We ran ωB97M-V//ωB97X-D3(BJ) on the reactant complex of the gas-phase reaction MoH2Cp2 + Si(OH)(CH3)(OSiH3)2 → MoH(OSi(CH3)(OSiH3)2)Cp2 + H2 (singlet; second reactant: a molecular model of a silanol beside a methyl; surface modeled: a low-k organosilicate) (remark: not checked against measurements) and found that its enthalpy at 298 K relative to the separated reactants is -50.1 kJ/mol.

When the reactant complex of the gas-phase oxidative addition NbHCp2 + SiH2Cl2 → NbH(SiH2Cl)Cp2Cl (S = 1) is calculated with ωB97M-V//ωB97X-D3(BJ) (remark: not checked against measurements), the enthalpy at 298 K relative to the separated reactants is -20.9 kJ/mol.

When the reactant complex for gas-phase oxidative addition of H2O to RuCl2(CO)2 to give RuH(OH)Cl2(CO)2 (spin singlet) is calculated with PBE0-D3(BJ)//ωB97X-D3(BJ) (remark: not checked against measurements), the enthalpy at 298 K relative to the separated reactants is -104.8 kJ/mol.

We ran r2SCAN-D4//ωB97X-D3(BJ) on the reactant complex of the gas-phase protolysis TiCl4 + CH3C(O)OH → Ti(CH3C(O)O)Cl3 + HCl (singlet) (remark: not checked against measurements) and found that its enthalpy at 298 K relative to the separated reactants is -49.7 kJ/mol.

We ran r2SCAN-D4//ωB97X-D3(BJ) on the pre-reaction complex of the gas-phase ligand exchange SnH2Cl2 + BH3 → SnH3Cl + BH2Cl (spin singlet) (remark: not checked against measurements) and found that its enthalpy at 298 K relative to the separated reactants is -70.3 kJ/mol.

We ran PBE0-D3(BJ)//ωB97X-D3(BJ) on the reactant complex of the gas-phase abstraction ScCp2Cl + H → ScCp2 + HCl (2S+1 = 2) (remark: not checked against measurements) and found that its enthalpy at 298 K relative to the separated reactants is -20.9 kJ/mol.

We ran ωB97M-V//ωB97X-D3(BJ) on the exit-channel complex of the gas-phase TiH3F + SiH4 → TiH4 + SiH3F ligand exchange (spin singlet) (remark: not checked against measurements) and found that its enthalpy at 298 K relative to the separated reactants is 60.0 kJ/mol.

When the reactant complex of the gas-phase oxidative addition MoBr4 + CH3CH2I → Mo(C2H5)Br4I (triplet) is calculated with PW6B95-D3(BJ)//ωB97X-D3(BJ) (remark: not checked against measurements), the enthalpy at 298 K relative to the separated reactants is -36.1 kJ/mol.

When an intermediate of the gas-phase reaction Hf(CH3)2Cp2 + Si(OH)3(Si(OH)3) → Hf(Si(OH)3)(CH3)Cp2 + Si(OH)3(CH3) (singlet, whose only reacting bonds are the old Si-Si and the new Si-C; second reactant: a molecular model of an oxygen vacancy, which is an Si-Si bond; surface modeled: silica) is calculated with PW6B95-D3(BJ)//ωB97X-D3(BJ) (remark: not checked against measurements), the enthalpy at 298 K relative to the separated reactants is -90.8 kJ/mol.

We ran r2SCAN-D4//ωB97X-D3(BJ) on the product complex of the gas-phase protolysis Ir(Me-amd)(CO)2 + HCl → IrCl(CO)2 + HMe-amd (singlet; HMe-amd: N,N'-dimethylacetamidine, Me-amd: N,N'-dimethylacetamidinate) (remark: not checked against measurements) and found that its enthalpy at 298 K relative to the separated reactants is -130.3 kJ/mol.

When the reactant complex of the gas-phase ligand exchange RhCl(CO)2 + BBr3 → RhBr(CO)2 + BBr2Cl (singlet) is calculated with ωB97M-V//ωB97X-D3(BJ) (remark: not checked against measurements), the enthalpy at 298 K relative to the separated reactants is -69.5 kJ/mol.

We ran PW6B95-D3(BJ)//ωB97X-D3(BJ) on the product complex of the gas-phase protolysis Pt(CH2CHCH2)2 + CH3C(O)OH → Pt(CH2CHCH2)(CH3C(O)O) + CH3CHCH2 (spin singlet) (remark: not checked against measurements) and found that its enthalpy at 298 K relative to the separated reactants is -45.7 kJ/mol.

We ran PW6B95-D3(BJ)//ωB97X-D3(BJ) on the product complex of the gas-phase ligand exchange Ir(hfac)(CO)2 + BH3 → IrH(CO)2 + BH2OC(CF3)(CHC(CF3)(O)) (singlet; hfac: hexafluoroacetylacetonate) (remark: not checked against measurements) and found that its enthalpy at 298 K relative to the separated reactants is -80.8 kJ/mol.

When an intermediate species in the vapor-phase ligand exchange of NbHCl4 with BH3 producing NbH2Cl3 and BH2Cl (S = 0, new bonds formed and old bonds not yet broken) is calculated with PBE0-D3(BJ)//ωB97X-D3(BJ) (remark: not checked against measurements), the enthalpy at 298 K relative to the separated reactants is -89.3 kJ/mol.

When an intermediate complex in the gas-phase insertion reaction of BCl3 with GeH2 forming BCl2GeH2Cl (singlet, containing both reactant and product bonds, off the reaction pathway) is calculated with ωB97M-V//ωB97X-D3(BJ) (remark: not checked against measurements), the enthalpy at 298 K relative to the separated reactants is -70.5 kJ/mol.

When the pre-reaction complex of the gas-phase insertion Ti(CH3)Cl3 + SiCl2 → Ti(SiCl3)(CH3)Cl2 (spin singlet) is calculated with PBE0-D3(BJ)//ωB97X-D3(BJ) (remark: not checked against measurements), the enthalpy at 298 K relative to the separated reactants is -33.7 kJ/mol.

When the reactant complex of the gas-phase ligand exchange Ru(Me-amd)2(CO)2 + BCl3 → Ru(Me-amd)Cl(CO)2 + BCl2N(C(CH3)(NCH3))(CH3) (singlet; Me-amd: N,N'-dimethylacetamidinate) is calculated with r2SCAN-D4//ωB97X-D3(BJ) (remark: not checked against measurements), the enthalpy at 298 K relative to the separated reactants is -101.9 kJ/mol.

When the product complex (PC) for Hf(CH3O)4 + HI → Hf(CH3O)3I + CH3OH (protolysis, gas phase) (spin singlet) is calculated with ωB97M-V//ωB97X-D3(BJ) (remark: not checked against measurements), the enthalpy at 298 K relative to the separated reactants is -88.4 kJ/mol.

We ran ωB97M-V//ωB97X-D3(BJ) on the reactant complex of the gas-phase insertion Nb(CH3)3Cl2 + SiCl2 → Nb(SiCl2CH3)(CH3)2Cl2 (singlet) (remark: not checked against measurements) and found that its enthalpy at 298 K relative to the separated reactants is -17.5 kJ/mol.

We ran PW6B95-D3(BJ)//ωB97X-D3(BJ) on the reactant complex of the gas-phase abstraction Ni(EtCp)2 + OH → Ni(cyclo[C(CH2CH2)CHCHCHCH])(EtCp) + H2O (doublet) (remark: not checked against measurements) and found that its enthalpy at 298 K relative to the separated reactants is -102.9 kJ/mol.

When an intermediate species in the vapor-phase ligand exchange of W(CH3)3Br2 with Al(CH3)3 producing W(CH3)4Br and Al(CH3)2Br (doublet, with both the old and the new bonds) is calculated with PBE0-D3(BJ)//ωB97X-D3(BJ) (ωB97X-V for some structures) (remark: not checked against measurements; strong spin-orbit coupling is left out), the enthalpy at 298 K relative to the separated reactants is -29.3 kJ/mol.

When the product complex of the gas-phase ligand exchange SnH2Cl2 + AlH3 → SnH3Cl + AlH2Cl (singlet) is calculated with r2SCAN-D4//ωB97X-D3(BJ) (remark: not checked against measurements), the enthalpy at 298 K relative to the separated reactants is -139.9 kJ/mol.

When the reactant complex (RC) of the protolysis InCl3(g) + CH3SH(g) → In(CH3S)Cl2(g) + HCl(g) (spin singlet) is calculated with r2SCAN-D4//ωB97X-D3(BJ) (remark: not checked against measurements), the enthalpy at 298 K relative to the separated reactants is -90.9 kJ/mol.

When the reactant complex (RC) of the protolysis Ti(OH)2I2(g) + H2O(g) → Ti(OH)3I(g) + HI(g) (spin singlet) is calculated with PBE0-D3(BJ)//ωB97X-D3(BJ) (remark: not checked against measurements), the enthalpy at 298 K relative to the separated reactants is -41.3 kJ/mol.

When the reactant complex of the gas-phase ligand exchange PtH2(MeCp)(CH3) + BH3 → PtH3(MeCp) + BH2CH3 (singlet) is calculated with PBE0-D3(BJ)//ωB97X-D3(BJ) (remark: not checked against measurements), the enthalpy at 298 K relative to the separated reactants is -53.9 kJ/mol.

We ran r2SCAN-D4//ωB97X-D3(BJ) on the pre-reaction complex of the gas-phase ligand exchange VCl4 + Al(C2H5)3 → V(C2H5)Cl3 + Al(C2H5)2Cl (2S+1 = 2) (remark: not checked against measurements) and found that its enthalpy at 298 K relative to the separated reactants is -29.8 kJ/mol.

When the reactant complex (RC) of the protolysis WOF4(g) + CH3SH(g) → WO(CH3S)F3(g) + HF(g) (spin singlet) is calculated with PBE0-D3(BJ)//ωB97X-D3(BJ) (remark: not checked against measurements), the enthalpy at 298 K relative to the separated reactants is -63.1 kJ/mol.

We ran r2SCAN-D4//ωB97X-D3(BJ) on the post-abstraction complex for IrH(CO)4 + O → Ir(CO)4 + OH (gas phase) (S = 1) (remark: not checked against measurements; strong spin-orbit coupling is left out) and found that its enthalpy at 298 K relative to the separated reactants is -151.5 kJ/mol.

When the exit-channel complex of the gas-phase Mo(CH3)3F3 + Al(CH3)3 → Mo(CH3)4F2 + Al(CH3)2F ligand exchange (spin singlet) is calculated with PW6B95-D3(BJ)//ωB97X-D3(BJ) (remark: not checked against measurements), the enthalpy at 298 K relative to the separated reactants is -193.4 kJ/mol.

When the reactant complex of the gas-phase ligand exchange Ni(acac)2 + AlH(CH3)2 → NiH(acac) + Al(acac)(CH3)2 (triplet; acac: acetylacetonate) is calculated with PBE0-D3(BJ)//ωB97X-D3(BJ) (remark: not checked against measurements; a ground state's spin is unsure), the enthalpy at 298 K relative to the separated reactants is -113.8 kJ/mol.

We ran ωB97M-V//ωB97X-D3(BJ) on an intermediate of the gas-phase reaction MoO2Br2 + Si(OH)3(Si(OH)3) → MoO2(Si(OH)3)Br + SiBr(OH)3 (singlet, whose only reacting bonds are the old Si-Si and the new Si-Br, off the path; second reactant: a molecular model of an oxygen vacancy, which is an Si-Si bond; surface modeled: silica) (remark: not checked against measurements) and found that its enthalpy at 298 K relative to the separated reactants is -35.6 kJ/mol.

When the reactant complex (RC) of the protolysis Zr(OH)F3(g) + H2O(g) → Zr(OH)2F2(g) + HF(g) (spin singlet) is calculated with PBE0-D3(BJ)//ωB97X-D3(BJ) (remark: not checked against measurements), the enthalpy at 298 K relative to the separated reactants is -59.0 kJ/mol.